Calculated properties

The reaction O-H* + MoO2Br2 → O-MoO2Br* + HBr on a-SiO₂ with a surface OH coverage of 4.1 per nm² (1.45 nm² cell) was studied in r²SCAN+rVV10 (remark: this method missed its lab check on barriers; one patch of a glass that a learned potential made; the slab has a lower form), where its barrier height measured from the adsorbed state equals 0.84 eV and its transition-state energy relative to the separated reactants equals -0.05 eV.